DFT results

Q: What does r2SCAN+rVV10 give for InV3Sb5 (P6/mmm, hexagonal)?
A: The nearest-neighbour bond length d(V–Sb) is 2.71 Å, the V–V nearest-neighbor distance is 2.71 Å and the nearest-neighbour bond length d(In–Sb) is 3.70 Å.